## monoclinic MgZnMn2O4 (Pm)
r2SCAN+U results
net spin moment: 0.00 μ_B/atom

## hexagonal Zr3Co3Zn3H2 (P-62m)
r2SCAN results
net spin moment: 0.00 μ_B/atom

## YBiBr6 (R3)
PBE results
net spin moment: 0.00 μ_B/atom

## orthorhombic lanthanum(III) sulfide (La2S3) (Pnma)
PBE results
net spin moment: 0.00 μ_B/atom

## CsFeSiO4 (Pna21)
r2SCAN+U results
net spin moment: 0.00 μ_B/atom

## ThOBr (P4/nmm)
r2SCAN+rVV10 results
net spin moment: 0.26 μ_B/atom

## rhombohedral NaGeCl3 (R3c)
r2SCAN+rVV10 results
net spin moment: 0.00 μ_B/atom

## tetragonal KAlTe2 (I-42d)
HSEsol results
net spin moment: 0.00 μ_B/atom

## Cs3Pb2Br7 (I4/mmm)
r2SCAN+rVV10 results
net spin moment: 0.00 μ_B/atom

## orthorhombic Y6Co2In (Immm)
r2SCAN results
net spin moment: 0.04 μ_B/atom

## rhombohedral barium tellurite (BaTeO3) (R3m)
r2SCAN+rVV10 results
net spin moment: 0.00 μ_B/atom

## NaFeN (P42/mmc)
r2SCAN results
net spin moment: 0.00 μ_B/atom

## hexagonal CdUF6 (P-6)
r2SCAN results
net spin moment: 0.00 μ_B/atom

## tetragonal SrTe2 (I4/mcm)
r2SCAN results
net spin moment: 0.00 μ_B/atom

## tetragonal V4Zn5 (I4/mmm)
PBE results
net spin moment: 0.00 μ_B/atom

## orthorhombic TaNi3 (Cmcm)
r2SCAN results
net spin moment: 0.00 μ_B/atom

## LiSbSiO5 (Cc)
r2SCAN results
net spin moment: 0.00 μ_B/atom

## kieserite-type MgSeO4·H2O (C2/c)
r2SCAN+rVV10 results
net spin moment: 0.00 μ_B/atom

## monoclinic As2PoTe2 (P21/c)
r2SCAN+rVV10 results
net spin moment: 0.00 μ_B/atom

## AcMnO3 (Imma)
r2SCAN results
net spin moment: 0.80 μ_B/atom

## cubic Pb2NiMoO6 (Fm-3m)
r2SCAN+rVV10 results
net spin moment: 0.00 μ_B/atom

## monoclinic Pr2NiTiO6 (P21/c)
r2SCAN results
remark: 4f moments left out
net spin moment: 0.00 μ_B/atom

## tetragonal Ti6PdAg2 (I4/mmm)
r2SCAN results
net spin moment: 0.00 μ_B/atom

## orthorhombic silver(I) phosphate (Ag3PO4) (Ccc2)
r2SCAN results
net spin moment: 0.00 μ_B/atom